{"formula": "La2 Se12 Ti13", "sg": "C2/m, No. 12", "case": "far configuration", "xc": "DFT-r2SCAN", "shortest La–La distance [Å]": 5.422}